Calculated properties

Within HSE06, MoNdO8Re in P21/c, #14 (remark: 4f levels left out) is found to have a calculated band gap of 4.95 eV.
InNi4Sn3Y2 in P-4m2, #115 was studied in r²SCAN, where its states at the Fermi level equals 0.60 per eV per atom.
Within r²SCAN, AgSn3Sr2 in Pmm2, #25 is found to have an interband ε2 (3 eV) of 11 and an interband ε2 (5 eV) of 5.0.
Within r²SCAN, CrNiRu3 in P21/m is found to have a field gradient Vzz (Cr) of -1.18 ×10²¹ V/m², a field gradient's asymmetry (Cr) of 0.63, a quadrupole coupling size (Cr) of 4.29 MHz, a highest NQR line (Cr) of 2.28 MHz, a field gradient Vzz (Ni) of -0.75 ×10²¹ V/m² and a field gradient's asymmetry (Ni) of 0.61.
C12H22N2O2S2 in P-1, #2 was studied in r2SCAN+rVV10, where its quadrupole coupling size (N) equals 4.38 MHz, its highest NQR line (N) equals 3.30 MHz, its field gradient Vzz (S) equals -26.1 ×10²¹ V/m², its field gradient's asymmetry (S) equals 0.62, its quadrupole coupling size (S) equals 43.8 MHz and its highest NQR line (S) equals 23.3 MHz.
Within r²SCAN, Ni3GaSn5 in C2/m is found to have a formation energy of -0.07 eV/atom.
F12Fe4Zn in C2/m, #12 was studied in r2SCAN+U, where its electrons per atom (filled shells, Zn 3d) equals 10, its band centre from the valence band top (filled shells, Zn 3d) equals -5.82 eV, its electrons per atom (filled shells, Fe 3d) equals 5.8, its band centre from the valence band top (filled shells, Fe 3d) equals -5.38 eV, its electrons per atom (filled shells, F 2p) equals 5.7 and its band centre from the valence band top (filled shells, F 2p) equals -5.13 eV.
Within r²SCAN, Al4PtRhSc2 in Amm2, #38 (remark: metallic, and in good metals electrons carry most of the heat) is found to have a bulk over shear modulus of 2.12, a longitudinal sound speed of 5.70 km/s, a transverse sound speed of 3.07 km/s, a mean sound speed of 3.42 km/s, a Debye temperature of 395 K and a minimum lattice thermal conductivity of 0.99 W/(m K).
LaMgGeSi in I41/amd was studied in r²SCAN, where its mean Bader basin volume (La) equals 23.3 Å³, its mean Bader basin volume (Mg) equals 9.2 Å³, its mean Bader basin volume (Ge) equals 34.4 Å³ and its mean Bader basin volume (Si) equals 21.4 Å³.
Within r²SCAN, CaScCu2Ga2 in P-3m1 is found to have an electrons per atom (filled shells, Sc 3d) of 2.0, a band centre from the Fermi level (filled shells, Sc 3d) of -1.98 eV, an electrons per atom (filled shells, Cu 3d) of 9.7, a band centre from the Fermi level (filled shells, Cu 3d) of -3.16 eV, an electrons per atom (filled shells, Ga 4s) of 1.4 and a band centre from the Fermi level (filled shells, Ga 4s) of -6.31 eV.
Within r²SCAN, B2CaO6Pb in R-3, #148 is found to have a mean Bader charge (Ca) of 1.66 e, a mean Bader charge (Pb) of 2.25 e, a mean Bader charge (B) of 2.41 e and a mean Bader charge (O) of -1.46 e.
YNi(SO4)(OH)3 in Pnma was studied in r2SCAN+U, where its elastic constant (C11) equals 154 GPa, its elastic constant (C12) equals 56.4 GPa, its elastic constant (C13) equals 57.6 GPa, its elastic constant (C22) equals 122 GPa, its elastic constant (C23) equals 48.1 GPa and its elastic constant (C33) equals 138 GPa.